Computed values

Crystal, Space group, Case, Method, Result
Zn₂SSe, Cm, Cm order with 44% unlike pairs, LDA, calculated bandgap 1.41 eV
Cd₃Be₂SSe₄, I-4m2, -1.5% biaxial strain in the (001) plane, PET-OMat-S+D3(BJ) (machine-learned potential), atomic volume 22.3 Å^3/atom
CrGa, Pm-3m, -0.8% uniaxial strain along [111], r2SCAN, net magnetic moment μ 0.00 μ_B/atom
CaIn2, P63/mmc, "+4.5% biaxial strain in the (11-20) plane, other dimensions held", r2SCAN, average nearest-neighbor distance ⟨dNN⟩ 3.098 angstrom; min. Ca–1NN distance 3.313 angstrom; longest Ca–neighbour distance in the first coordination sphere 4.083 angstrom